Relaxed structures from a DFT study of Zn on Hf's site near the interface of amorphous HfO2 on amorphous In3GaZn2O8

They can include metastable forms and reference structures, such as a clean host or a free molecule. Learned potentials proposed many of the starting structures, and made any amorphous part.

A periodic cell (Ga10Hf39In30O160Zn21, charge +3, net moment 1 μB), relaxed in r2SCAN:
260
Lattice="11 0 0 0 11 0 0 0 26.6804" pbc="T T T"
O 7.885 0.923 0.025
O 4.355 5.712 0.334
In 1.718 9.241 0.278
O 5.062 10.993 0.527
Ga 0.836 4.075 0.749
O 3.464 8.237 0.73
O 10.502 5.383 0.917
In 9.621 1.825 0.957
Zn 5.022 1.873 1.06
O 0.383 7.778 1.14
O 6.992 5.307 1.44
Zn 6.909 7.397 1.458
O 7.43 9.6 1.489
O 8.847 7.326 1.609
In 9.649 9.366 1.8
O 0.567 2.608 1.92
O 0.716 10.19 1.938
In 1.859 0.942 2.031
O 1.932 5.031 2.005
In 4.824 9.484 1.96
Zn 7.195 0.42 2.138
In 3.656 6.479 2.109
In 8.876 5.239 2.341
O 3.553 2.155 2.402
Zn 5.914 4.104 2.445
Ga 0.729 6.445 2.416
O 9.208 0.377 2.469
O 6.389 2.25 2.513
O 9.117 3.174 2.771
O 5.379 7.596 2.772
O 3.135 10.402 2.973
Zn 3.017 3.779 3.306
O 2.121 7.312 3.309
O 4.595 4.996 3.485
O 5.819 10.701 3.489
O 10.505 5.884 3.672
Zn 4.293 0.872 3.786
In 1.568 9.22 3.759
O 10.281 9.071 3.905
Zn 7.723 2.369 3.95
In 10.988 3.391 3.959
O 0.696 1.272 4.234
O 7.888 5.6 4.248
In 9.96 0.112 4.507
In 5.774 6.548 4.655
In 9.248 7.361 4.675
O 1.859 3.869 4.833
O 7.279 8.05 4.919
O 8.022 0.668 4.951
In 6.647 9.923 5.279
O 3.525 1.379 5.431
O 9.823 3.65 5.648
O 7.083 3.064 5.688
O 3.884 6.882 5.729
Ga 8.137 4.612 5.832
O 1.892 9.191 5.819
In 1.561 1.29 6.19
In 2.639 5.242 6.192
O 4.755 9.713 6.315
O 6.298 5.426 6.362
O 10.72 0.066 6.508
O 9.925 7.946 6.546
Ga 3.416 8.433 6.593
Ga 4.261 0.426 6.829
Zn 5.533 3.568 6.825
In 7.655 1.38 6.968
Zn 0.333 9.191 6.967
O 7.447 10.32 7.18
O 5.572 1.585 7.375
O 8.814 5.333 7.428
O 3.867 4.192 7.475
O 1.062 5.526 7.47
In 10.588 3.999 7.667
O 2.748 0.369 7.849
O 0.876 2.304 7.926
Ga 9.161 7.079 7.928
O 9.109 2.31 8.062
Zn 6.485 6.022 8.161
O 2.998 8.079 8.4
In 10.371 0.582 8.547
O 7.562 7.559 8.744
O 6.376 4.035 8.77
O 0.561 9.753 8.868
Zn 1.452 6.69 8.982
In 7.045 9.661 9.076
O 10.429 7.008 9.271
Zn 5.425 1.293 9.377
Zn 2.144 2.033 9.365
In 4.386 4.459 9.54
In 2.683 9.922 9.454
O 7.297 1.101 9.633
O 4.96 10.373 9.605
In 8.05 3.296 9.702
O 9.101 10 9.692
O 10.043 4.233 9.796
O 5.364 6.402 9.769
O 4.027 2.456 9.873
O 2.712 5.618 10.21
Ga 10.545 8.772 10.24
O 10.43 1.213 10.508
O 2.344 0.512 10.742
In 3.764 7.351 10.7
O 1.357 7.922 10.713
Ga 9.801 5.897 10.777
In 7 7.072 11.082
In 8.525 0.475 11.211
O 1.678 2.987 11.203
O 7.993 5.242 11.164
O 6.69 9.141 11.176
O 9.164 7.641 11.309
In 10.615 3.051 11.602
O 3.535 9.168 11.595
Ga 5.159 10.144 11.583
Zn 0.745 0.351 11.744
O 8.47 2.599 11.701
In 3.624 1.955 11.904
O 10.825 9.667 12.04
O 4.112 4.072 12.145
In 2.089 4.82 12.106
O 5.51 0.936 12.225
O 10.915 5.255 12.153
O 5.22 6.828 12.465
Zn 7.873 4.07 12.756
In 1.362 8.322 12.769
O 10.908 1.499 13.135
In 9.133 8.721 13.101
O 8.238 10.724 13.138
Ga 4.971 5.191 13.29
O 2.272 6.492 13.453
O 2.781 1.009 13.599
O 5.235 9.907 13.635
O 9.636 3.977 13.904
O 6.487 4.356 13.927
O 10.695 7.53 13.881
O 7.606 7.618 13.912
Zn 5.765 8.064 13.94
O 1.301 3.87 13.991
Hf 6.343 0.529 14.232
Zn 9.655 0.698 14.412
Hf 0.096 5.612 14.372
Zn 3.46 10.277 14.395
Hf 1.366 1.942 14.58
O 2.149 8.839 14.706
O 9.723 3.046 14.908
O 4.257 5.356 15.014
O 5.252 2.043 15.125
O 8.033 0.784 15.401
Hf 3.057 7.012 15.388
O 0.359 0.258 15.473
Zn 8.036 6.735 15.536
O 4.797 8.077 15.648
O 9.656 5.744 15.765
Hf 5.784 4.011 15.872
O 1.39 5.977 15.986
O 5.787 10.807 16.11
O 2.42 2.402 16.233
O 3.028 10.789 16.276
O 6.661 5.676 16.512
Zn 9.195 4.021 16.582
O 7.464 3.058 16.655
Hf 1.258 9.863 16.65
Hf 4.289 1.272 16.856
O 7.578 8.085 16.976
Hf 5.741 9.046 17.174
O 2.481 7.909 17.346
O 10.743 8.297 17.323
Hf 7.781 1.054 17.369
O 4.564 3.469 17.375
O 0.086 4.03 17.552
O 9.46 10.725 17.636
Hf 0.785 6.601 17.839
Hf 1.959 3.35 17.915
O 8.554 4.774 18.231
O 5.894 1.331 18.284
Hf 8.981 8.861 18.293
O 9.21 2.058 18.373
Hf 6.857 6.187 18.429
O 5.25 7.492 18.452
O 4.443 9.989 18.519
O 7.184 10.106 18.515
O 1.244 10.682 18.469
O 3.314 1.889 18.67
O 2.172 5.194 18.774
O 0.864 2.135 19.16
Hf 10.435 0.553 19.285
Hf 10.089 3.652 19.441
O 5.93 4.848 19.41
Hf 3.55 8.231 19.403
Hf 5.177 3.018 19.462
O 10.631 5.862 19.469
O 8.308 7.218 19.457
O 1.425 7.7 19.7
O 9.98 9.489 19.977
Hf 2.469 0.693 20.1
Hf 5.888 10.755 20.055
O 6.776 2.42 20.498
O 4.478 1.071 20.727
O 8.698 4.486 20.693
Hf 1.505 5.763 20.709
O 3.58 6.646 20.69
O 2.662 9.707 20.729
O 9.807 1.955 20.768
O 5.051 9.091 20.904
O 0.605 0.173 21.032
O 0.474 3.997 21.044
O 4.216 3.706 21.139
Hf 9.26 6.338 21.128
Hf 0.649 9.081 21.221
O 7.32 10.668 21.403
O 2.27 1.92 21.736
O 0.074 6.967 21.863
Hf 7.497 3.453 21.982
Hf 0.299 2.127 22.132
O 8.009 7.609 22.082
Hf 4.394 5.499 22.213
O 6.406 5.175 22.375
O 2.251 5.628 22.571
Hf 3.884 9.125 22.604
Hf 4.127 2.156 22.664
Hf 8.18 9.523 22.681
O 1.936 8.552 22.819
O 10.198 9.4 22.803
O 4.162 0.029 23.117
O 8.854 5.344 23.063
O 6.179 2.35 23.254
O 8.871 2.6 23.312
O 4.798 7.361 23.274
O 4.038 4.061 23.625
O 0.585 0.664 23.749
O 0.425 3.248 23.837
Hf 7.256 6.56 23.794
Hf 1.351 6.865 23.865
O 7.258 8.62 24.275
O 8.588 10.905 24.291
O 3.208 1.841 24.572
Hf 9.706 4.195 24.562
Hf 7.485 1.707 24.701
Hf 10.489 10.238 24.716
O 6.116 0.168 24.927
O 10.926 5.896 24.912
O 3.741 9.182 24.859
O 5.759 5.783 24.998
O 2.8 6.299 25.079
Hf 4.11 0.108 25.264
Hf 1.169 1.882 25.296
O 0.576 8.491 25.253
O 8.05 3.478 25.549
O 8.406 6.222 25.488
Hf 3.864 4.29 25.598
Hf 4.49 7.365 25.596
Hf 7.273 9.861 26.06
O 10.826 0.548 26.228
O 10.599 3.11 26.211
O 9.278 9.123 26.226
O 5.314 3.117 26.325
O 2.171 3.499 26.296
Zn 6.764 4.691 26.312
Hf 10.024 7.092 26.356
O 2.375 0.297 26.517
O 6.039 8.278 26.585

A periodic cell (Ga10Hf39In30O160Zn21, charge +3, net moment 1 μB), relaxed in r2SCAN:
260
Lattice="11 0 0 0 11 0 0 0 26.6804" pbc="T T T"
O 7.906 0.924 0.001
O 4.369 5.709 0.346
In 1.728 9.23 0.286
O 5.075 10.983 0.531
Ga 0.838 4.063 0.75
O 3.477 8.232 0.742
O 10.508 5.372 0.921
In 9.628 1.812 0.953
Zn 5.031 1.859 1.073
O 0.397 7.763 1.142
O 6.999 5.288 1.431
Zn 6.911 7.379 1.45
O 7.438 9.606 1.488
O 8.852 7.317 1.602
In 9.646 9.365 1.8
O 0.569 2.595 1.917
O 0.718 10.181 1.939
In 1.866 0.933 2.027
O 1.936 5.02 2.009
In 4.84 9.48 1.972
In 3.657 6.476 2.116
Zn 7.203 0.41 2.169
In 8.877 5.235 2.339
O 3.557 2.145 2.412
Zn 5.909 4.102 2.444
Ga 0.732 6.434 2.421
O 9.217 0.38 2.477
O 6.396 2.248 2.515
O 9.123 3.174 2.774
O 5.389 7.587 2.775
O 3.139 10.393 2.977
Zn 3.019 3.769 3.313
O 2.12 7.3 3.323
O 4.594 4.994 3.494
O 5.82 10.692 3.513
O 10.502 5.88 3.677
Zn 4.289 0.859 3.802
In 1.568 9.213 3.759
Zn 7.729 2.371 3.946
O 10.279 9.072 3.902
In 10.986 3.387 3.958
O 0.7 1.273 4.236
O 7.878 5.612 4.242
In 9.965 0.114 4.513
In 5.769 6.557 4.659
In 9.244 7.366 4.67
O 1.854 3.869 4.838
O 8.024 0.673 4.959
O 7.276 8.052 4.955
In 6.65 9.93 5.311
O 3.532 1.397 5.442
O 9.808 3.64 5.646
O 7.074 3.077 5.68
O 3.882 6.899 5.742
Ga 8.135 4.622 5.819
O 1.889 9.205 5.822
In 1.558 1.309 6.191
In 2.632 5.256 6.187
O 4.753 9.735 6.335
O 6.286 5.431 6.37
O 10.709 0.093 6.52
O 9.927 7.977 6.529
Ga 3.415 8.454 6.597
Ga 4.266 0.451 6.848
Zn 5.534 3.582 6.819
In 7.665 1.408 6.961
Zn 0.325 9.223 6.965
O 7.436 10.359 7.217
O 5.581 1.61 7.394
O 8.812 5.371 7.395
O 3.869 4.199 7.464
O 1.049 5.544 7.455
In 10.569 4.016 7.662
O 2.739 0.391 7.847
O 0.863 2.325 7.922
Ga 9.148 7.118 7.906
O 9.095 2.323 8.087
Zn 6.505 6.04 8.172
O 2.994 8.108 8.411
In 10.361 0.608 8.575
O 7.557 7.597 8.723
O 6.381 4.053 8.757
O 0.536 9.774 8.87
Zn 1.416 6.719 8.966
In 7.049 9.677 9.113
Zn 2.142 2.052 9.349
O 10.405 7.044 9.255
Zn 5.433 1.319 9.404
In 4.406 4.463 9.537
In 2.652 9.955 9.452
O 4.958 10.404 9.606
O 7.296 1.182 9.735
In 8.031 3.32 9.742
O 9.084 10.053 9.739
O 10.012 4.264 9.771
O 5.383 6.412 9.778
O 4.018 2.468 9.878
O 2.723 5.649 10.134
Ga 10.527 8.807 10.26
O 10.435 1.241 10.547
In 3.765 7.39 10.624
O 2.307 0.533 10.726
Ga 9.776 5.937 10.747
O 1.323 7.927 10.713
O 7.972 5.282 11.132
O 1.662 3.005 11.156
In 6.974 7.091 11.158
O 6.635 9.137 11.187
In 8.547 0.545 11.287
O 9.166 7.679 11.318
In 10.614 3.1 11.579
O 3.501 9.181 11.569
Ga 5.12 10.168 11.581
Zn 0.765 0.414 11.843
O 8.494 2.705 11.786
In 3.57 1.96 11.917
In 2.107 4.852 11.999
O 4.096 4.076 12.106
O 10.963 5.281 12.056
O 10.833 9.714 12.057
O 5.454 0.948 12.245
O 5.136 6.82 12.473
Zn 7.843 4.195 12.797
In 1.369 8.367 12.762
In 9.12 8.758 13.118
O 10.776 1.568 13.168
O 8.178 10.715 13.154
Ga 4.898 5.181 13.307
O 2.183 6.472 13.434
O 2.584 0.982 13.522
O 5.161 9.918 13.644
O 7.541 7.603 13.812
O 1.303 3.902 13.893
O 6.393 4.327 13.941
O 10.672 7.584 13.912
Zn 5.688 8.085 13.906
O 9.337 4.823 13.974
Hf 6.311 0.506 14.232
Hf 0.184 5.666 14.221
Zn 3.355 10.362 14.34
Zn 9.694 0.708 14.597
Hf 1.233 2.044 14.641
O 2.205 8.791 14.689
O 4.162 5.312 15.02
O 5.176 1.989 15.133
O 0.405 0.008 15.376
O 7.992 0.777 15.405
O 9.324 5.345 15.36
Zn 7.801 6.692 15.45
Hf 3.047 7.002 15.411
O 10.348 2.532 15.479
O 4.824 8.011 15.661
Hf 5.727 3.952 15.889
O 1.283 6.042 15.957
O 5.809 10.772 16.133
O 2.402 2.346 16.237
O 3.053 10.721 16.279
O 6.563 5.648 16.516
Zn 9.263 3.673 16.583
Hf 1.281 9.787 16.642
O 7.367 3.002 16.66
Hf 4.275 1.192 16.872
O 7.615 8.029 16.944
Hf 5.76 8.996 17.179
O 10.753 8.216 17.346
Hf 7.753 1.031 17.368
O 4.473 3.457 17.401
O 2.53 7.838 17.36
O 0.2 4.167 17.585
O 9.446 10.72 17.641
Hf 2.056 3.341 17.925
Hf 0.847 6.542 17.889
O 8.673 4.86 18.057
O 5.882 1.288 18.303
O 9.247 2.107 18.287
Hf 9.004 8.83 18.294
Hf 6.911 6.129 18.423
O 5.305 7.462 18.487
O 4.458 9.949 18.519
O 7.188 10.055 18.514
O 1.242 10.678 18.454
O 3.326 1.827 18.682
O 2.246 5.184 18.823
O 0.88 2.161 19.128
Hf 10.463 0.562 19.243
Hf 10.131 3.684 19.414
O 5.987 4.78 19.383
Hf 3.6 8.197 19.434
Hf 5.189 2.977 19.475
O 10.665 5.864 19.51
O 8.334 7.204 19.46
O 1.471 7.68 19.727
O 10.01 9.474 19.961
Hf 2.474 0.668 20.12
Hf 5.9 10.729 20.055
O 6.8 2.373 20.488
O 8.679 4.489 20.618
O 4.489 1.045 20.744
O 9.817 1.964 20.715
Hf 1.536 5.749 20.749
O 3.616 6.625 20.733
O 2.675 9.695 20.74
O 5.059 9.069 20.916
O 0.601 0.172 21.018
O 0.475 3.991 21.057
Hf 9.279 6.318 21.135
O 4.244 3.689 21.15
Hf 0.661 9.069 21.217
O 7.333 10.641 21.399
O 2.272 1.912 21.742
O 0.097 6.955 21.884
Hf 7.53 3.432 21.953
Hf 0.286 2.115 22.122
O 8.025 7.588 22.085
Hf 4.421 5.478 22.25
O 6.43 5.153 22.373
O 2.27 5.606 22.604
Hf 3.895 9.109 22.621
Hf 4.138 2.135 22.672
Hf 8.194 9.501 22.68
O 1.949 8.543 22.828
O 10.213 9.383 22.798
O 8.875 5.312 23.035
O 4.173 0.012 23.127
O 6.203 2.334 23.231
O 8.909 2.574 23.275
O 4.82 7.349 23.291
O 4.056 4.033 23.645
O 0.589 0.652 23.741
O 0.441 3.234 23.832
Hf 7.271 6.542 23.796
Hf 1.363 6.86 23.88
O 7.275 8.603 24.278
O 8.604 10.886 24.28
O 3.213 1.819 24.576
Hf 9.725 4.185 24.551
Hf 7.509 1.684 24.675
Hf 10.503 10.224 24.713
O 6.127 0.16 24.926
O 10.94 5.881 24.918
O 3.749 9.168 24.868
O 5.771 5.768 25.001
O 2.812 6.29 25.096
Hf 4.12 0.094 25.275
Hf 1.176 1.871 25.288
O 0.587 8.478 25.258
O 8.049 3.469 25.499
O 8.429 6.202 25.471
Hf 3.865 4.285 25.615
Hf 4.507 7.355 25.605
Hf 7.285 9.857 26.067
O 10.84 0.535 26.222
O 10.6 3.101 26.205
O 9.289 9.113 26.227
O 5.309 3.115 26.347
O 2.173 3.485 26.299
Zn 6.769 4.657 26.308
Hf 10.033 7.082 26.362
O 2.385 0.283 26.526
O 6.051 8.27 26.585

A periodic cell (Ga10Hf39In30O160Zn21, charge +4), relaxed in r2SCAN:
260
Lattice="11 0 0 0 11 0 0 0 26.6804" pbc="T T T"
O 7.888 0.921 0.044
O 4.374 5.722 0.332
In 1.725 9.247 0.275
O 5.074 0.008 0.534
Ga 0.839 4.083 0.748
O 3.47 8.244 0.727
O 10.503 5.393 0.911
In 9.636 1.827 0.959
Zn 5.005 1.889 1.057
O 0.382 7.787 1.142
O 7.004 5.327 1.43
Zn 6.921 7.419 1.474
O 7.439 9.596 1.496
O 8.85 7.333 1.606
In 9.667 9.374 1.796
O 0.571 2.616 1.924
O 0.73 10.197 1.944
In 1.867 0.951 2.019
O 1.936 5.042 2.003
In 4.817 9.488 1.952
Zn 7.188 0.433 2.084
In 3.662 6.487 2.102
In 8.885 5.24 2.34
O 3.555 2.165 2.408
Zn 5.921 4.115 2.422
Ga 0.737 6.456 2.419
O 9.204 0.377 2.469
O 6.393 2.255 2.51
O 9.117 3.177 2.777
O 5.385 7.605 2.773
O 3.143 10.414 2.98
Zn 3.019 3.794 3.308
O 2.131 7.323 3.306
O 4.607 4.999 3.475
O 5.827 10.714 3.467
O 10.507 5.893 3.669
Zn 4.298 0.88 3.786
In 1.574 9.229 3.765
O 10.285 9.076 3.905
Zn 7.718 2.361 3.951
In 10.991 3.389 3.963
O 0.692 1.276 4.243
O 7.89 5.601 4.249
In 9.959 0.114 4.512
In 5.775 6.547 4.656
In 9.249 7.367 4.672
O 1.86 3.883 4.835
O 7.279 8.05 4.92
O 8.019 0.67 4.958
In 6.645 9.925 5.267
O 3.533 1.388 5.432
O 7.089 3.058 5.697
O 9.827 3.654 5.655
O 3.888 6.88 5.739
Ga 8.14 4.612 5.831
O 1.89 9.19 5.826
In 1.562 1.286 6.194
In 2.643 5.243 6.2
O 4.751 9.716 6.303
O 6.295 5.413 6.362
O 10.716 0.064 6.518
O 9.93 7.938 6.546
Ga 3.415 8.433 6.598
Ga 4.263 0.426 6.828
Zn 5.535 3.565 6.819
In 7.66 1.372 6.982
Zn 0.33 9.192 6.973
O 7.429 10.316 7.178
O 5.57 1.594 7.383
O 8.807 5.324 7.435
O 3.872 4.184 7.476
O 1.068 5.524 7.491
In 10.582 3.994 7.678
O 2.746 0.365 7.841
O 0.875 2.303 7.931
Ga 9.155 7.072 7.921
O 9.11 2.307 8.076
Zn 6.481 6.013 8.161
O 2.99 8.076 8.41
In 10.379 0.582 8.56
O 7.557 7.55 8.737
O 6.371 4.027 8.77
O 0.56 9.745 8.882
Zn 1.427 6.684 9.005
In 7.037 9.648 9.072
O 10.418 7.001 9.271
Zn 5.423 1.297 9.387
Zn 2.127 2.042 9.381
In 2.685 9.933 9.449
In 4.384 4.447 9.546
O 7.292 1.097 9.618
O 4.955 10.378 9.594
In 8.048 3.308 9.708
O 9.093 9.997 9.695
O 10.042 4.231 9.806
O 5.367 6.386 9.767
O 4.016 2.447 9.876
O 2.702 5.613 10.203
Ga 10.529 8.769 10.246
O 10.422 1.204 10.527
O 2.327 0.515 10.742
In 3.766 7.346 10.68
O 1.319 7.875 10.722
Ga 9.794 5.892 10.79
In 6.991 7.061 11.1
In 8.508 0.475 11.21
O 1.662 2.98 11.212
O 7.99 5.237 11.176
O 6.665 9.125 11.162
O 9.159 7.641 11.309
In 10.598 3.045 11.628
O 3.506 9.164 11.556
Ga 5.139 10.135 11.578
O 8.451 2.597 11.702
Zn 0.739 0.343 11.764
In 3.615 1.949 11.912
O 4.098 4.069 12.132
In 2.076 4.814 12.104
O 10.839 9.646 12.054
O 5.5 0.924 12.213
O 10.904 5.243 12.165
O 5.194 6.826 12.455
Zn 7.871 4.063 12.778
In 1.337 8.282 12.788
In 9.126 8.71 13.111
O 8.232 10.701 13.122
O 10.881 1.493 13.155
Ga 4.95 5.189 13.284
O 2.256 6.469 13.458
O 2.756 0.991 13.592
O 5.208 9.896 13.618
O 9.621 3.955 13.922
O 6.461 4.351 13.915
O 10.658 7.485 13.906
O 7.583 7.595 13.885
Zn 5.743 8.057 13.933
O 1.293 3.853 13.995
Hf 6.327 0.509 14.241
Zn 9.645 0.696 14.424
Hf 0.081 5.563 14.392
Zn 3.439 10.268 14.402
Hf 1.357 1.924 14.599
O 2.138 8.821 14.703
O 9.711 3.083 14.995
O 4.243 5.349 15.014
O 5.222 2.021 15.115
O 8.03 0.706 15.394
Hf 3.045 7.011 15.402
O 0.35 0.246 15.475
Zn 7.996 6.728 15.518
O 4.8 8.057 15.644
O 9.588 5.688 15.782
Hf 5.749 3.991 15.858
O 1.367 5.977 15.988
O 5.766 10.784 16.102
O 2.413 2.393 16.237
O 3.01 10.779 16.277
O 6.684 5.628 16.516
O 7.423 2.981 16.568
Zn 9.053 4.026 16.598
Hf 1.239 9.861 16.675
Hf 4.283 1.244 16.867
O 7.603 8.061 16.97
Hf 5.761 9.008 17.177
O 2.491 7.902 17.342
O 10.754 8.291 17.328
Hf 7.787 1.034 17.363
O 4.549 3.456 17.375
O 0.098 4.075 17.549
O 9.479 10.721 17.64
Hf 1.966 3.355 17.917
Hf 0.804 6.605 17.86
O 8.568 4.753 18.245
O 5.897 1.322 18.284
O 9.216 2.064 18.335
Hf 8.99 8.859 18.302
Hf 6.931 6.129 18.441
O 5.285 7.475 18.454
O 4.463 9.98 18.507
O 7.196 10.101 18.498
O 1.241 10.699 18.479
O 3.31 1.88 18.672
O 2.191 5.191 18.785
O 0.857 2.161 19.161
Hf 10.43 0.576 19.285
Hf 10.078 3.695 19.387
O 5.903 4.855 19.416
Hf 3.589 8.228 19.411
Hf 5.176 3.021 19.457
O 10.679 5.908 19.502
O 8.312 7.261 19.484
O 1.464 7.718 19.708
O 10.002 9.496 19.98
Hf 5.893 10.759 20.04
Hf 2.465 0.709 20.116
O 6.787 2.429 20.483
O 8.633 4.559 20.594
O 4.486 1.076 20.729
Hf 1.52 5.775 20.714
O 3.599 6.649 20.699
O 2.674 9.73 20.736
O 9.778 2.002 20.754
O 5.059 9.094 20.899
O 0.595 0.204 21.037
O 4.218 3.703 21.141
O 0.433 4.03 21.053
Hf 9.295 6.375 21.112
Hf 0.668 9.1 21.22
O 7.329 10.668 21.389
O 2.268 1.945 21.744
O 0.105 6.998 21.884
Hf 7.533 3.45 21.959
Hf 0.282 2.161 22.119
O 8.04 7.619 22.096
Hf 4.413 5.496 22.204
O 6.425 5.165 22.376
O 2.27 5.627 22.578
Hf 3.9 9.135 22.605
Hf 4.132 2.165 22.661
Hf 8.187 9.536 22.68
O 1.955 8.573 22.83
O 10.204 9.42 22.804
O 8.88 5.31 23.001
O 4.174 0.041 23.12
O 6.209 2.36 23.234
O 8.895 2.598 23.309
O 4.817 7.364 23.271
O 4.063 4.064 23.629
O 0.584 0.679 23.748
O 0.436 3.263 23.838
Hf 7.269 6.555 23.769
Hf 1.37 6.875 23.854
O 7.255 8.623 24.274
O 8.591 10.908 24.301
O 3.215 1.851 24.576
Hf 9.717 4.21 24.561
Hf 7.495 1.717 24.689
Hf 10.502 10.248 24.709
O 6.124 0.183 24.93
O 10.95 5.902 24.906
O 3.763 9.19 24.859
O 5.784 5.799 24.998
O 2.821 6.305 25.082
Hf 4.118 0.118 25.263
Hf 1.173 1.895 25.286
O 0.582 8.496 25.256
O 8.447 6.201 25.436
O 8.056 3.48 25.544
Hf 3.86 4.302 25.595
Hf 4.509 7.372 25.583
Hf 7.283 9.86 26.043
O 10.837 0.555 26.233
O 10.602 3.119 26.21
O 9.283 9.123 26.226
O 5.318 3.139 26.337
O 2.176 3.506 26.3
Zn 6.768 4.694 26.304
Hf 10.044 7.099 26.341
O 2.386 0.3 26.523
O 6.05 8.289 26.596
